Compound	Space group	Functional	Result
Co4Fe4Pd3PtNi4	C2/m, No. 12	EAM (force field)	shear modulus (Hill average) 53.75 GPa; Young's modulus (Hill average) 145.0 GPa; highest zone-centre vibration of the computed cell 284.2 cm⁻¹; energy of mixing from CoFePdNi and CoFePtNi in the P2/m structure 7.390 meV/atom; Poisson's ratio (Hill average) 0.348; longitudinal speed of sound in a polycrystal 4.730 km/s
TiCu2Ag6	Immm, No. 71	PET-OMat-S (machine-learned potential)	shear modulus (Hill average) 23.22 GPa; Young's modulus (Hill average) 64.59 GPa; highest zone-centre vibration of the computed cell 213.1 cm⁻¹; energy of mixing from TiCu8 and TiAg8 in the I4/mmm structure 63.68 meV/atom; Poisson's ratio (Hill average) 0.391; longitudinal speed of sound in a polycrystal 3.748 km/s
HfZr2NbN4	R-3m, No. 166	PET-OMat-S (machine-learned potential)	shear modulus (Hill average) 125.7 GPa; Young's modulus (Hill average) 323.2 GPa; elastic constant C11 406.4 GPa; elastic constant C12 153.1 GPa; elastic constant C13 194.6 GPa; elastic constant C33 368.9 GPa
Pt2Pd3Cu	P4/mmm, No. 123	EAM (force field)	shear modulus (Hill average) 59.87 GPa; Young's modulus (Hill average) 163.3 GPa; elastic constant C11 301.6 GPa; elastic constant C12 138.9 GPa; elastic constant C13 174.2 GPa; elastic constant C33 228.5 GPa
MgSc2Pd3	P4/mmm, No. 123	MACE-MPA-0 (machine-learned potential)	shear modulus (Hill average) 33.85 GPa; Young's modulus (Hill average) 90.59 GPa; elastic constant C11 122.0 GPa; elastic constant C12 83.09 GPa; elastic constant C13 77.38 GPa; elastic constant C33 120.1 GPa
ZrTa3W8	P3m1, No. 156	EAM (force field)	shear modulus (Hill average) 97.21 GPa; Young's modulus (Hill average) 255.7 GPa; highest zone-centre vibration of the computed cell 268.5 cm⁻¹; energy of mixing from TaW2 and ZrW2 in the P63/mmc structure -13.54 meV/atom; Poisson's ratio (Hill average) 0.315; longitudinal speed of sound in a polycrystal 4.714 km/s
AgGaSe2O8	C2/m, No. 12	PBEsol	shear modulus (Hill average) 23.93 GPa; Young's modulus (Hill average) 60.96 GPa; Poisson's ratio (Hill average) 0.274; longitudinal speed of sound in a polycrystal 4.014 km/s; transverse speed of sound in a polycrystal 2.240 km/s; elastic Debye temperature 312.2 K
NaLiBeGeSe4	I-4	MACE-MPA-0+D3(BJ) (machine-learned potential)	shear modulus (Hill average) 14.59 GPa; Young's modulus (Hill average) 38.90 GPa; elastic constant C11 79.10 GPa; elastic constant C12 32.79 GPa; elastic constant C13 34.47 GPa; elastic constant C33 33.74 GPa
Rb2Ga2Se3S	P1, No. 1	PET-MAD-S 1.6 (machine-learned potential)	shear modulus (Hill average) 8.32 GPa; Young's modulus (Hill average) 21.22 GPa; highest zone-centre vibration of the computed cell 354.5 cm⁻¹; Poisson's ratio (Hill average) 0.275; longitudinal speed of sound in a polycrystal 2.643 km/s; transverse speed of sound in a polycrystal 1.472 km/s
Zn2MgCdS3Se	Pm, No. 6	r2SCAN	shear modulus (Hill average) 24.65 GPa; Young's modulus (Hill average) 65.75 GPa; highest zone-centre vibration of the computed cell 361.7 cm⁻¹; energy of mixing from Zn2Cd2S3Se and Zn2Mg2S3Se in the Pmm2 structure -0.101 meV/atom; Poisson's ratio (Hill average) 0.333; longitudinal speed of sound in a polycrystal 4.904 km/s
LaAg2SnGe	I4mm	PET-OMAD-S (machine-learned potential)	shear modulus (Hill average) 29.72 GPa; Young's modulus (Hill average) 78.91 GPa; elastic constant C11 110.8 GPa; elastic constant C12 53.68 GPa; elastic constant C13 62.20 GPa; elastic constant C33 109.5 GPa
FePt4Pd4	I4/mmm, No. 139	SevenNet-0 (machine-learned potential)	shear modulus (Hill average) 44.54 GPa; Young's modulus (Hill average) 122.7 GPa; elastic constant C11 253.0 GPa; elastic constant C12 98.09 GPa; elastic constant C13 150.6 GPa; elastic constant C33 192.1 GPa